When Bi2Zn13SnO8F24 (No. 10) is calculated with r²SCAN, the clamped-ion permittivity ε_∞ computed with the r2SCAN functional is 3.88.

When ZnSc2Se4 (No. 227) is calculated with r²SCAN, the clamped-ion permittivity ε_∞ computed with the r2SCAN functional is 8.05.

We ran r²SCAN on SrAgTiTaO6 (R3) and found that its clamped-ion permittivity ε_∞ computed with the r2SCAN functional is 5.75.

When Y2Te2O7 (No. 13) is calculated with r²SCAN, the clamped-ion permittivity ε_∞ computed with the r2SCAN functional is 4.20.

We ran r²SCAN on HgHfN2 (No. 166) and found that its clamped-ion permittivity ε_∞ computed with the r2SCAN functional is 8.59.

When Na5In2Ga3O10 (No. 12) is calculated with r²SCAN, the clamped-ion permittivity ε_∞ computed with the r2SCAN functional is 3.43.

We ran r²SCAN on Pb2RhTaO6 (No. 225) and found that its clamped-ion permittivity ε_∞ computed with the r2SCAN functional is 7.49.

When BiOS (No. 139) is calculated with r²SCAN, the clamped-ion permittivity ε_∞ computed with the r2SCAN functional is 8.90.

We ran r²SCAN on SbO(PO4) (No. 15) and found that its clamped-ion permittivity ε_∞ computed with the r2SCAN functional is 3.05.

We ran r²SCAN on HgBeTe2 (I-42d) and found that its clamped-ion permittivity ε_∞ computed with the r2SCAN functional is 9.46.

We ran r²SCAN on BeInAlSiP4 (No. 82) and found that its clamped-ion permittivity ε_∞ computed with the r2SCAN functional is 8.71.

We ran r²SCAN on SeO2 (P42/mbc) and found that its clamped-ion permittivity ε_∞ computed with the r2SCAN functional is 3.75.

We ran r²SCAN on CaBeSi2C3 (P63/mmc) and found that its clamped-ion permittivity ε_∞ computed with the r2SCAN functional is 7.86.

When MgGa3GeN5 (No. 36) is calculated with r²SCAN, the clamped-ion permittivity ε_∞ computed with the r2SCAN functional is 5.21.

We ran r²SCAN on Sr3PbSe4 (No. 221) and found that its clamped-ion permittivity ε_∞ computed with the r2SCAN functional is 7.26.

We ran r²SCAN on Na2HgSiO4 (No. 7) and found that its clamped-ion permittivity ε_∞ computed with the r2SCAN functional is 3.18.